First-principles data

tetragonal AgBa₂O₄Sc (P4/mmm, #123); MACE-MPA-0+D3(BJ) (machine-learned potential); elastic constant C44 9.16 GPa; Voigt-Reuss-Hill Poisson ratio ν_VRH 0.346
tetragonal Al₂PtRu₃Ti₂ (I4̄m2, #119); PET-MAD-S 1.6 (machine-learned potential); elastic constant C44 101.5 GPa; Voigt-Reuss-Hill Poisson ratio ν_VRH 0.261; longitudinal sound speed in the polycrystalline material 5.989 km/s; transverse wave speed cT in a polycrystalline solid 3.406 km/s; elastic Debye temperature θD 467.3 K
tetragonal GeSiTi₂Zr₂ (P4mm, #99); PET-OMat-S (machine-learned potential); elastic constant C44 71.35 GPa; Voigt-Reuss-Hill Poisson ratio ν_VRH 0.310; longitudinal sound speed in the polycrystalline material 5.785 km/s; transverse wave speed cT in a polycrystalline solid 3.034 km/s; elastic Debye temperature θD 385.7 K
rhombohedral Ga₄HgP₄S (R3m, #160); PET-OMAD-S (machine-learned potential); elastic constant C44 35.04 GPa; Voigt-Reuss-Hill Poisson ratio ν_VRH 0.276; longitudinal sound speed in the polycrystalline material 5.029 km/s; transverse wave speed cT in a polycrystalline solid 2.797 km/s; elastic Debye temperature θD 336.6 K
tetragonal Au₂CsRb (P4/mmm, #123); PET-OMAD-S (machine-learned potential); elastic constant C44 10.66 GPa; Voigt-Reuss-Hill Poisson ratio ν_VRH 0.275; longitudinal sound speed in the polycrystalline material 1.924 km/s; transverse wave speed cT in a polycrystalline solid 1.071 km/s; elastic Debye temperature θD 109.3 K
tetragonal Ba₂Br₂FH (P4̄m2, #115); PET-MAD-S 1.6+D3(BJ) (machine-learned potential); elastic constant C44 19.81 GPa; Voigt-Reuss-Hill Poisson ratio ν_VRH 0.275; longitudinal sound speed in the polycrystalline material 3.569 km/s; transverse wave speed cT in a polycrystalline solid 1.987 km/s; elastic Debye temperature θD 225.4 K
Ir2FeNi (I-4m2); PET-OMat-S (machine-learned potential); elastic constant C44 144.7 GPa; Voigt-Reuss-Hill Poisson ratio ν_VRH 0.245; longitudinal sound speed in the polycrystalline material 4.605 km/s; transverse wave speed cT in a polycrystalline solid 2.676 km/s; elastic Debye temperature θD 376.3 K
tetragonal As₂In₄PSb (P4̄m2, #115); PET-OMAD-S (machine-learned potential); elastic constant C44 31.71 GPa; Voigt-Reuss-Hill Poisson ratio ν_VRH 0.306; calculated Vickers hardness (empirical relation) 3.495 GPa; longitudinal sound speed in the polycrystalline material 3.899 km/s; transverse wave speed cT in a polycrystalline solid 2.060 km/s; elastic Debye temperature θD 223.2 K
ZnAl4Si (I41/amd); SevenNet-0 (machine-learned potential); elastic constant C44 13.11 GPa; Voigt-Reuss-Hill Poisson ratio ν_VRH 0.432; longitudinal sound speed in the polycrystalline material 5.396 km/s; transverse wave speed cT in a polycrystalline solid 1.866 km/s; elastic Debye temperature θD 241.1 K
rhombohedral CHfSZr (R3m, #160); SevenNet-0 (machine-learned potential); elastic constant C44 65.71 GPa; Voigt-Reuss-Hill Poisson ratio ν_VRH 0.305; longitudinal sound speed in the polycrystalline material 5.500 km/s; transverse wave speed cT in a polycrystalline solid 2.912 km/s; elastic Debye temperature θD 390.5 K
cubic AlCuIrZr (F4̄3m, #216); HSE12s; elastic constant C44 46.29 GPa; Voigt-Reuss-Hill Poisson ratio ν_VRH 0.395; longitudinal sound speed in the polycrystalline material 4.804 km/s; transverse wave speed cT in a polycrystalline solid 2.001 km/s; elastic Debye temperature θD 270.3 K
cubic AlCuMgPt (F4̄3m, #216); PBEsol; elastic constant C44 84.04 GPa; orientationally averaged unscreened plasma frequency 7.880 eV; direction-averaged ρλ 8.628 10⁻¹⁶ Ω m²; Voigt-Reuss-Hill Poisson ratio ν_VRH 0.351
trigonal Ba₃FeNb₂O₉ (P3̄m1, #164); r2SCAN; elastic constant C44 -186.8 GPa; maximum local spin moment 3.706 Bohr magnetons
tetragonal C₂Ge₂La₂PbSiW₄ (I4mm, #107); MACE-MPA-0 (machine-learned potential); elastic constant C44 57.66 GPa; Γ-point frequency of the computational cell's topmost phonon branch 706.5 1/cm; ΔE_mix vs. I4mm La₂W₄SiGe₃C₂ and I4mm La₂W₄Pb₃SiC₂ -8.131 meV atom⁻¹; Voigt-Reuss-Hill Poisson ratio ν_VRH 0.293; longitudinal sound speed in the polycrystalline material 4.485 km/s; transverse wave speed cT in a polycrystalline solid 2.425 km/s
tetragonal SnTe₄Zn₂ (I4̄, #82); SevenNet-l3i5+D3(BJ) (machine-learned potential); elastic constant C44 23.40 GPa; Voigt-Reuss-Hill Poisson ratio ν_VRH 0.315; longitudinal sound speed in the polycrystalline material 3.190 km/s; transverse wave speed cT in a polycrystalline solid 1.659 km/s; elastic Debye temperature θD 176.2 K
hexagonal Ga₃Ru₂Sr (P6/mmm, #191); PET-MAD-S 1.6 (machine-learned potential); elastic constant C44 73.09 GPa; Voigt-Reuss-Hill Poisson ratio ν_VRH 0.271; longitudinal sound speed in the polycrystalline material 4.976 km/s; transverse wave speed cT in a polycrystalline solid 2.791 km/s; elastic Debye temperature θD 351.5 K
HfPdGe (F-43m); PBEsol; elastic constant C44 78.75 GPa; Voigt-Reuss-Hill Poisson ratio ν_VRH 0.324; longitudinal sound speed in the polycrystalline material 4.651 km/s; transverse wave speed cT in a polycrystalline solid 2.373 km/s; elastic Debye temperature θD 298.4 K
Cd2Zn2SeTe3 (R3m); Stillinger-Weber (force field); elastic constant C44 19.46 GPa; Voigt-Reuss-Hill Poisson ratio ν_VRH 0.306; longitudinal sound speed in the polycrystalline material 3.715 km/s; transverse wave speed cT in a polycrystalline solid 1.965 km/s; elastic Debye temperature θD 211.6 K
cubic CrCuFe₄ (F4̄3m, #216); PBEsol (remark: doubtful); elastic constant C44 109.5 GPa; maximum local spin moment 2.181 Bohr magnetons; Voigt-Reuss-Hill Poisson ratio ν_VRH 0.257; longitudinal sound speed in the polycrystalline material 6.119 km/s; transverse wave speed cT in a polycrystalline solid 3.500 km/s; elastic Debye temperature θD 515.9 K
tetragonal HfPS (P4/nmm, #129); MACE-MPA-0 (machine-learned potential); elastic constant C44 48.22 GPa; Voigt-Reuss-Hill Poisson ratio ν_VRH 0.301; longitudinal sound speed in the polycrystalline material 4.458 km/s; transverse wave speed cT in a polycrystalline solid 2.380 km/s; elastic Debye temperature θD 312.0 K
rhombohedral AlAuLaPt (R3m, #160); PET-MAD-S 1.6 (machine-learned potential); elastic constant C44 32.15 GPa; Voigt-Reuss-Hill Poisson ratio ν_VRH 0.330; longitudinal sound speed in the polycrystalline material 3.621 km/s; transverse wave speed cT in a polycrystalline solid 1.824 km/s; elastic Debye temperature θD 218.6 K
rhombohedral C₄MoNbTi₆ (R3m, #160); SevenNet-l3i5 (machine-learned potential); elastic constant C44 68.60 GPa; Voigt-Reuss-Hill Poisson ratio ν_VRH 0.311; longitudinal sound speed in the polycrystalline material 6.771 km/s; transverse wave speed cT in a polycrystalline solid 3.544 km/s; elastic Debye temperature θD 499.2 K
trigonal AlBPSb (P3m1, #156); SevenNet-l3i5 (machine-learned potential); elastic constant C44 30.12 GPa; Voigt-Reuss-Hill Poisson ratio ν_VRH 0.297; calculated Vickers hardness (empirical relation) 5.613 GPa; longitudinal sound speed in the polycrystalline material 5.653 km/s; transverse wave speed cT in a polycrystalline solid 3.037 km/s; elastic Debye temperature θD 374.3 K
hexagonal AlMo₄N₂Si (P6̄m2, #187); PET-MAD-S 1.6 (machine-learned potential) (remark: doubtful: the cell is unstable against strain in DFT); elastic constant C44 127.7 GPa; Voigt-Reuss-Hill Poisson ratio ν_VRH 0.249; longitudinal sound speed in the polycrystalline material 6.988 km/s; transverse wave speed cT in a polycrystalline solid 4.037 km/s; elastic Debye temperature θD 577.0 K
V2CuC (R-3m); PET-OMat-S (machine-learned potential); elastic constant C44 80.41 GPa; Voigt-Reuss-Hill Poisson ratio ν_VRH 0.265; longitudinal sound speed in the polycrystalline material 6.582 km/s; transverse wave speed cT in a polycrystalline solid 3.720 km/s; elastic Debye temperature θD 544.7 K
tetragonal Al₃InLa (I4mm, #107); PET-MAD-S 1.6 (machine-learned potential); elastic constant C44 21.59 GPa; Voigt-Reuss-Hill Poisson ratio ν_VRH 0.328; longitudinal sound speed in the polycrystalline material 4.753 km/s; transverse wave speed cT in a polycrystalline solid 2.407 km/s; elastic Debye temperature θD 285.4 K
tetragonal Au₂CaMg (P4/mmm, #123); PET-MAD-S 1.6 (machine-learned potential); elastic constant C44 31.72 GPa; Voigt-Reuss-Hill Poisson ratio ν_VRH 0.327; longitudinal sound speed in the polycrystalline material 3.286 km/s; transverse wave speed cT in a polycrystalline solid 1.668 km/s; elastic Debye temperature θD 202.9 K
Hg2Cd3S4Se (R3m); Stillinger-Weber (force field); elastic constant C44 28.54 GPa; Voigt-Reuss-Hill Poisson ratio ν_VRH 0.277; longitudinal sound speed in the polycrystalline material 4.101 km/s; transverse wave speed cT in a polycrystalline solid 2.277 km/s; elastic Debye temperature θD 256.5 K
tetragonal Ga₂PdV (P4/mmm, #123); PET-OMat-S (machine-learned potential); elastic constant C44 61.14 GPa; Voigt-Reuss-Hill Poisson ratio ν_VRH 0.356; longitudinal sound speed in the polycrystalline material 4.803 km/s; transverse wave speed cT in a polycrystalline solid 2.271 km/s; elastic Debye temperature θD 311.2 K
Ti5Ta (P-62m); EAM (force field) (remark: doubtful: the cell is unstable against strain in DFT); elastic constant C44 32.80 GPa; Voigt-Reuss-Hill Poisson ratio ν_VRH 0.368; longitudinal sound speed in the polycrystalline material 4.818 km/s; transverse wave speed cT in a polycrystalline solid 2.202 km/s; elastic Debye temperature θD 283.1 K
hexagonal BMg₃N₃ (P6₃/m, #176); PET-OMAD-S (machine-learned potential); elastic constant C44 90.86 GPa; Voigt-Reuss-Hill Poisson ratio ν_VRH 0.236; longitudinal sound speed in the polycrystalline material 9.281 km/s; transverse wave speed cT in a polycrystalline solid 5.452 km/s; elastic Debye temperature θD 832.2 K
hexagonal Al₃Hf₃Si₂Zn (P6̄2m, #189); PET-OMat-S (machine-learned potential); elastic constant C44 71.64 GPa; Voigt-Reuss-Hill Poisson ratio ν_VRH 0.303; longitudinal sound speed in the polycrystalline material 4.983 km/s; transverse wave speed cT in a polycrystalline solid 2.650 km/s; elastic Debye temperature θD 344.8 K